{"formula": "monoclinic-phase (001) HfO2 on top of a-SiO2", "case": "O vacancy (charge +2; 0.8 Å into the monoclinic HfO2 from the interface; nearest its centre are Hf at 2.1 Å, O at 2.3 Å and Hf at 2.4 Å) in a stack", "xc": "PBEsol on HSE06 geometries", "remark": "atoms' shifts narrowly missed their lab check; one small model of the interface", "initial-state Hf 4f binding-energy shift caused by the defect (one atom 2.1 Å from the defect's centre) [eV]": 1.45, "initial-state O 1s binding-energy shift caused by the defect (one atom 2.3 Å from the defect's centre) [eV]": 0.90, "initial-state Hf 4f binding-energy shift caused by the defect (one atom 2.4 Å from the defect's centre) [eV]": 0.94, "initial-state O 1s binding-energy shift caused by the defect (one atom 2.5 Å from the defect's centre) [eV]": 0.86, "initial-state O 1s binding-energy shift caused by the defect (one atom 2.8 Å from the defect's centre, the lower in value of 2 sorts there) [eV]": 0.66, "initial-state O 1s binding-energy shift caused by the defect (one atom 2.8 Å from the defect's centre, the higher in value of 2 sorts there) [eV]": 0.74}